Calculated properties

DFT-PBEsol gives a 2D sheet of LaTe₂I₂ (in the HfTe₂I₂ lattice) (remark: doubtful) a hole conductivity effective mass (directional harmonic mean) of 0.555 m₀.

DFT (r2SCAN) gives monoclinic TiGe₃O₈ (space group No. 12) (+2% equibiaxial strain in (010), other strain components zero) a hole conductivity effective mass (directional harmonic mean) of 1.546 m₀, an energy relative to the unstrained structure of 10.51 meV atom⁻¹ and a ⟨σ_∥⟩ (tension positive) of 8.925 GPa.

GFN1-xTB (tight binding) predicts that GeSi5N8 (space group I-4) (remark: doubtful) has a hole conductivity effective mass (directional harmonic mean) of 2.355 m₀.

PBEsol+D3 predicts that B2 CsBr (pressure: 4 GPa) has a hole conductivity effective mass (directional harmonic mean) of 0.794 m₀.

rVV10 predicts that rhombohedral LiAsO₃ (space group No. 160) has a hole conductivity effective mass (directional harmonic mean) of 1.898 m₀.

DFT-PBE gives rhombohedral ordered Na₀.₅Li₀.₅NbO₃ (space group No. 146) (under biaxial strain of -1% in the (0001) plane) a hole conductivity effective mass (directional harmonic mean) of 2.417 m₀.

DFT-PBE gives hexagonal Rb₅NaSe₃ (rubidium sodium selenide) (space group No. 189) (remark: doubtful) a hole conductivity effective mass (directional harmonic mean) of 0.766 m₀.

DFT-PBEsol gives monoclinic In₂Y₃Al₃N₈ (indium yttrium aluminum nitride) (space group No. 8) (remark: doubtful) a hole conductivity effective mass (directional harmonic mean) of 1.569 m₀.

DFT (LDA) predicts that trigonal CaH₁₂O₆I₂ (space group No. 150) (remark: doubtful) has a hole conductivity effective mass (directional harmonic mean) of 1.020 m₀.

DFT (LDA) predicts that rhombohedral TiSi₄C₅ (space group No. 160) (pressure: 6 GPa) has a hole conductivity effective mass (directional harmonic mean) of 0.772 m₀.

DFT (r2SCAN) predicts that tetragonal ordered Cs₀.₅Rb₀.₅Cl₀.₅I₀.₅ (space group No. 99) (-3.6% equibiaxial strain in (001), other strain components zero) (remark: doubtful) has a hole conductivity effective mass (directional harmonic mean) of 1.129 m₀.

PBE+D3(BJ) predicts that trigonal ordered HfS₀.₅Se₁.₅ (space group No. 164) (P3̄m1-type order, 25% pairs of dissimilar atoms) (remark: doubtful: the gap is so narrow that the bands may be inverted) has a hole conductivity effective mass (directional harmonic mean) of 0.263 m₀.

DFT-PBEsol gives fergusonite YNbO₄ (uniaxially strained by +2.25% along [001], zero transverse strain) a hole conductivity effective mass (directional harmonic mean) of 1.677 m₀, an energy relative to the unstrained structure of 5.495 meV atom⁻¹ and a σ_uniaxial (tensile > 0) of 6.289 GPa.

DFT (r2SCAN) predicts that orthorhombic CsLuZr₂O₆ (cesium lutetium zirconium oxide) (space group No. 38) (pressure: 1.5 GPa) has a hole conductivity effective mass (directional harmonic mean) of 1.758 m₀.

DFT (LDA) predicts that tetragonal MgPb₂O₃ (magnesium lead oxide) (space group No. 99) has a hole conductivity effective mass (directional harmonic mean) of 1.270 m₀.

rVV10 predicts that monoclinic SbBN₂ (space group No. 12) (under biaxial strain of +2.4% in the (100) plane) (remark: doubtful: the gap is so narrow that the bands may be inverted) has a hole conductivity effective mass (directional harmonic mean) of 0.615 m₀.

DFT-PBEsol predicts that Ge2HfZrO6 (space group I4mm) (at 6 GPa) has a hole conductivity effective mass (directional harmonic mean) of 0.646 m₀.

r2SCAN+rVV10 gives orthorhombic ordered W₀.₂₅Mo₀.₇₅Te₂ (space group No. 44) (remark: doubtful) a hole conductivity effective mass (directional harmonic mean) of 1.377 m₀.

DFT (LDA) predicts that hexagonal BaCl₂ (barium chloride) (space group No. 189) ([112̄0] axis strained uniaxially by -0.5%) has a hole conductivity effective mass (directional harmonic mean) of 1.073 m₀.

DFT-PBEsol predicts that M'-YTaO₄ (space group No. 13) (under biaxial strain of +3% in the (100) plane) has a hole conductivity effective mass (directional harmonic mean) of 1.892 m₀, an energy relative to the unstrained structure of 16.38 meV atom⁻¹ and a ⟨σ_∥⟩ (tension positive) of 6.913 GPa.

DFT (r2SCAN) gives monoclinic Na₆SiWO₈ (space group No. 3) (+1% equibiaxial strain in (100), other strain components zero) (remark: doubtful) a hole conductivity effective mass (directional harmonic mean) of 3.289 m₀.

DFT (r2SCAN) predicts that monoclinic Rb₆ClBr₅ (space group No. 12) (under biaxial strain of -1% in the (100) plane) has a hole conductivity effective mass (directional harmonic mean) of 1.219 m₀, an energy relative to the unstrained structure of 0.911 meV atom⁻¹ and a ⟨σ_∥⟩ (tension positive) of -0.391 GPa.

DFT (LDA) gives WMoSe3Te (space group P3m1) (-1.2% biaxial strain in the (0001) plane) a hole conductivity effective mass (directional harmonic mean) of 1.505 m₀.

DFT-PBEsol gives tetragonal ordered Hf₀.₇₅Zr₀.₂₅O₂ (space group No. 115) (remark: doubtful) a hole conductivity effective mass (directional harmonic mean) of 1.178 m₀.

mBJ gives tetragonal ordered PbZr₀.₅Ti₀.₅O₃ (space group No. 87) a hole conductivity effective mass (directional harmonic mean) of 0.740 m₀.

DFT (LDA) predicts that LuSiGeTaO8 (space group I-4m2) (remark: doubtful) has a hole conductivity effective mass (directional harmonic mean) of 1.547 m₀.

DFT (r2SCAN) predicts that tetragonal LaScAl₂O₆ (lanthanum scandium aluminum oxide) (space group No. 121) has a hole conductivity effective mass (directional harmonic mean) of 1.065 m₀.

DFT-PBE predicts that cubic pyrochlore Y₂Ge₂O₇ (uniaxially strained by +2.4% along [111], zero transverse strain) has a hole conductivity effective mass (directional harmonic mean) of 1.706 m₀, an energy relative to the unstrained structure of 5.834 meV atom⁻¹ and a σ_uniaxial (tensile > 0) of 7.037 GPa.

DFT-PBEsol gives cubic Ba₂TiPbO₆ (barium titanium lead oxide) (space group No. 225) (remark: doubtful) a hole conductivity effective mass (directional harmonic mean) of 1.167 m₀.

DFT-PBEsol gives SnSiO4 (space group Pc) (+1% biaxial strain in the (001) plane) (remark: doubtful) a hole conductivity effective mass (directional harmonic mean) of 5.629 m₀.

RPBE predicts that hexagonal K₃Mo₂O₇Br (space group No. 194) has a hole conductivity effective mass (directional harmonic mean) of 7.702 m₀.

DFT-PBEsol predicts that triclinic Si₃GeN₄SeO (space group No. 1) (under biaxial strain of -1.5% in the (100) plane) (remark: doubtful) has a hole conductivity effective mass (directional harmonic mean) of 1.419 m₀.